{"compound": "Zr", "space_group": "P63/mmc", "system": "interstitial Zn diffusion", "method": "optB86b-vdW on r2SCAN geometries", "remark": "not checked against measurements; a lower path may be missing", "formation energy of the highest transition state for Zn migration, referenced to bulk Zn [eV]": 1.91}